First-principles data

PBEsol run on chalcopyrite cadmium silicon arsenide, sheared by +1.5% between the [110] and [001] axes (remark: without LO-TO splitting) finished: highest Γ-point phonon frequency = 381 cm⁻¹
PBEsol run on BaB2HfO6 (R-3) (remark: without LO-TO splitting) finished: highest Γ-point phonon frequency = 1249 cm⁻¹
HSE06 run on SrPbP (P4/nmm), at 3 GPa (remark: without LO-TO splitting) finished: highest Γ-point phonon frequency = 346 cm⁻¹
r2SCAN run on nickel carbide Ni2C (Pnnm) (remark: without LO-TO splitting) finished: highest Γ-point phonon frequency = 665 cm⁻¹
PET-OMat-S (machine-learned potential) run on LiYTe2 (P3m1) (remark: without LO-TO splitting) finished: highest Γ-point phonon frequency = 309 cm⁻¹
GFN1-xTB (tight binding) run on Ga5As4Sb (Cm) (remark: without LO-TO splitting) finished: highest Γ-point phonon frequency = 226 cm⁻¹
PBEsol run on francium gallium oxide FrGaO2 (I-42d) (remark: without LO-TO splitting) finished: highest Γ-point phonon frequency = 784 cm⁻¹
PBEsol run on stannite Cu2HgSnS4, ε_[110] = +1%, uniaxial (remark: without LO-TO splitting) finished: highest Γ-point phonon frequency = 336 cm⁻¹
MACE-MPA-0 (machine-learned potential) run on NaMgAsO4 (I-4) (remark: without LO-TO splitting) finished: highest Γ-point phonon frequency = 805 cm⁻¹
r2SCAN run on Ba3La3AlGa2Si3 (C2), lattice parameters set to Ca3La3AlGa2Si3 values (remark: without LO-TO splitting) finished: highest Γ-point phonon frequency = 375 cm⁻¹
HSE06 run on B19 TiAu, -2% biaxial strain parallel to (100) (remark: without LO-TO splitting) finished: highest Γ-point phonon frequency = 240 cm⁻¹
PET-OMAD-S (machine-learned potential) run on Pb4MgTeSe4 (I4/m) (remark: without LO-TO splitting) finished: highest Γ-point phonon frequency = 165 cm⁻¹
PBEsol run on sodium lithium silver carbide Na2LiAg3C6 (R32), ε_[11-20] = +0.75%, uniaxial (remark: without LO-TO splitting) finished: highest Γ-point phonon frequency = 1977 cm⁻¹
rVV10 run on C2H3AgClN (P21/m) (remark: without LO-TO splitting) finished: highest Γ-point phonon frequency = 3021 cm⁻¹
PBEsol run on TiNb3 (P4/nmm) (remark: without LO-TO splitting) finished: highest Γ-point phonon frequency = 229 cm⁻¹
PBEsol run on TaNb6In (Pm-3) (remark: without LO-TO splitting) finished: highest Γ-point phonon frequency = 260 cm⁻¹